Calculated properties

## amorphous SiO2 with 2.1 OSiMe3 and 2.1 OH per nm², etch step (*O)3Si(OSi(CH3)3) + HF(g) + HF(g) → (*O)2SiF(OSi(CH3)3) + *OH + HF(g) (HF breaking the Si-O back bond, with a second HF as the proton's relay), at the Si that starts bonded to O at 1.60, O at 1.60, O at 1.66 and O at 1.66 Å, whose 1.66 Å bond breaks, 1.45 nm² cell
r²SCAN+rVV10 results
remark: not checked against measurements; a better way to the gas may need less; one patch of a glass that a learned potential made; one site of one small amorphous model; the reference surface relaxed to a lower form
desorption energy of the gaseous product: 0.57 eV